{"compound": "bare Ti(0001) surface", "system": "surface Ti atom (bonded to H and 9 Ti, and to C and Si of the adsorbate; 0.3 Å below the adsorbate-free surface's top heavy atom; one of 2 alike) beside reacted SiMe3Cl (split into C3H7Si (on Ti), 2 × H (on Ti) and Cl (on Ti)), coverage 0.84 per nm²", "method": "r²SCAN ΔSCF on r²SCAN+rVV10 geometries", "remark": "its lab check passed, but had no case like this; other products may be lower", "core-level Ti 2p3/2 binding energy (from the Fermi level, calibrated to one measured line) [eV]": 453.52, "core-level Ti 2p3/2 binding-energy shift (relative to the substrate's own line) [eV]": -0.21, "initial-state part of the Ti 2p3/2 shift (relative to the substrate's own line) [eV]": -0.22, "final-state (screening) part of the Ti 2p3/2 shift (relative to the substrate's own line) [eV]": 0.01}